First-principles data

- Si(100)-(2×1), with one H on each dimer atom, reaction Si-H* + MoCl5 → Si-MoCl4* + HCl, 1.18 nm² cell: r²SCAN+rVV10 Mo–Si bond length of the newly formed bond in the product 2.49 angstrom